First-principles data

Formula, Symmetry, Case, Theory, Result
Pd2Sc, "Fddd, no. 70", (001) facet, r²SCAN, r2SCAN-calculated energy of nondissociative adsorption of N2 -0.35 eV
Bi2AsSe2, "C2/m, no. 12", -, r2SCAN+rVV10, ΔHf -0.29 eV/atom